Computed values

(10-10)-oriented Al5ScN6 surface [P31m], 14.3 Å thick film by r²SCAN -> surface energy 2.37 J/m²